Simulation summary

Task: estimate the RPBE//rev-vdW-DF2 result for Al(CH<sub>3</sub>)<sub>2</sub>Cl_ads + CuCl_ads → Al(CH<sub>3</sub>)<sub>2</sub>Cl<sub>2</sub>_ads + Cu_ads on mixed Al/Cu-terminated η2-CuAl(001) (b < c < a) (remark: this method puts whole depositions too far uphill).
Answer: reaction energy for separately adsorbed reactants and products 0.30 eV

Q: What does HSE06 ΔSCF on r²SCAN+rVV10 geometries give for a C atom (in C12H30N4W; bonded to 3 H and C; 4.7 Å above the adsorbate-free surface's top heavy atom; one of 3 alike) of reacted W(NtBu)2(NMe2)2 (turned into C12H31N4OW (with OH from the slab, on Hf and O)) on HfO<sub>2</sub>(-111) (monoclinic, hydroxylated, 2.3 terminal OH nm⁻² + 2.3 bridging OH nm⁻²) (coverage 0.57 per nm²) (remark: not checked against measurements; other products may be lower)?
A: The core-level C 1s binding-energy shift (relative to C bonded to 3 H and C in gaseous W(NtBu)2(NMe2)2) is 0.23 eV.

Q: What does r²SCAN on HSE06 geometries give for F<sub>O</sub>-In<sub>Sn</sub> in tetragonal rutile O<sub>2</sub>Sn (charge +1, spin 1/2, about Cs symmetry, nucleus: O with 2 Sn at 2.17 to 2.18 Å and 1 In at 2.29 Å, with the most spin) (remark: in a test radical the isotropic part was over 25% off the all-electron value)?
A: The isotropic hyperfine interaction with the oxygen-17 nucleus is -78.2 MHz and the anisotropic part b of the ¹⁷O hyperfine interaction (A∥ = a<sub>iso</sub> + 2b) is -99.4 MHz.

Task: estimate the RPBE result for AlN (#216) (in shear on (111) along [1-10], other stresses relaxed) (remark: not checked against measurements).
Answer: engineering shear strain at peak shear stress 31.5 %